[DFT (PBEsol)] RuCuAl intermetallic in F4̄3m, #216: atomic volume = 14.7 Å3/atom
[SevenNet-l3i5 (machine-learned potential)] V6AlP in Pm-3: atomic volume = 13.0 Å3/atom
[SevenNet-l3i5 (machine-learned potential)] MgCu2O4 in I41/a, at 1.5 GPa: atomic volume = 9.9 Å3/atom
[DFT (r2SCAN)] ZnB₄Ge in Pmmm, #47, pressure: 3 GPa: atomic volume = 9.5 Å3/atom
[PET-MAD-S 1.6 (machine-learned potential)] RbNaLi2O2 in Pmn21: atomic volume = 15.6 Å3/atom
[SevenNet-0+D3(BJ) (machine-learned potential)] InSbSe₂Te in R3m, #160: atomic volume = 27.3 Å3/atom
[DFT-LDA] manganese disulphide (MnS₂) in Pa3̄, #205, spins antiparallel between neighbouring (111) planes: atomic volume = 13.2 Å3/atom
[PET-OMat-S+D3(BJ) (machine-learned potential)] gallium aluminum selenide Ga₅Al₃Se₈ in P3m1, #156, biaxially strained by -2% in the (0001) plane: atomic volume = 23.7 Å3/atom